According to DFT-r2SCAN, CsCdScO3 (Cmcm) has a main component Vzz of the EFG tensor at Sc of -1.26 ×10²¹ V/m², an asymmetry parameter η of the Sc EFG tensor of 0.65, a magnitude of CQ(Sc) of 6.71 MHz and a max. NQR freq. (Sc) of 1.37 MHz.
At the DFT-r2SCAN level, Ni4Pd5Cu (P4/mmm) shows an enthalpy of formation of 0.01 eV per atom.
At the r2SCAN+rVV10 shifted to the HSE06 gap level, Ba2Zn2Sb2O (P63/mmc) shows a refractive index in the long-wavelength limit of 3.14, an optical permittivity ε_opt of 9.87, an index of refraction at 589 nm of 3.91, a long-wavelength Δn of 0.635, a birefringence value (Δn) at λ = 589 nm of 1.085 and a direct absorption edge (α = 1 μm⁻¹) of 1.39 eV.
At the r2SCAN+rVV10 level, RbK2ZnCl5 (I4/mcm) shows an enthalpy of formation of -2.06 eV per atom.
At the DFT-r2SCAN level, Hf4AlC2P (P-6m2) shows a reflectivity at 450 nm of 44 %, a reflectivity at 550 nm of 44 %, a reflectivity at 633 nm of 50 % and a reflectivity at 650 nm of 50 %.
According to DFT-r2SCAN, VO(SeO4) (C2/c) has a stiffness coefficient c44 of 55.4 GPa, a stiffness coefficient c55 of 104 GPa, a stiffness coefficient c66 of 43.3 GPa, a stiffness coefficient c15 of 29.7 GPa, a stiffness coefficient c25 of -6.1 GPa and a stiffness coefficient c35 of -59.5 GPa.
At the DFT-r2SCAN level, Zn4In2Ga5 (P-1) shows a Fermi-level density of states of 0.32 per eV per atom.
At the r2SCAN+rVV10 level, PdSn4P2 (P2/m) shows a ρ × λ (worst axis) of 50.8 ×10⁻¹⁶ Ω m².
According to r2SCAN+rVV10, TlAgSr2Br6 (R3) has an enthalpy of formation of -1.66 eV per atom.
According to r2SCAN+rVV10 shifted to the HSE06 gap, C17H16ClNO (P21) has a direct absorption edge (α = 1 μm⁻¹) of 4.10 eV, a calculated absorption threshold measured from the band-gap energy of 0.16 eV, a direct absorption edge (α = 10 μm⁻¹) of 4.14 eV, an absorption coefficient at 589 nm from direct transitions of 0.00 per μm and a maximum theoretical PV efficiency for a 0.5-micrometer-thick absorber (direct absorption only) of 0.0 %.
At the DFT-r2SCAN level, Y3Co2Ni (P4/mmm) shows an average volume per atom of 19.3 Å^3/atom.
At the DFT-r2SCAN level, Mg3Rh3Si8 (F-43m) shows an unscreened Drude plasma frequency ħω_p of 2.37 eV, a lowest plasmon excitation energy of 18.88 eV, a solar absorptance αs (opaque) of 49 %, a luminous transmittance T_lum for a 10 nm thin film of 28 % and a mean interband ε″ (800–2500 nm) of 21.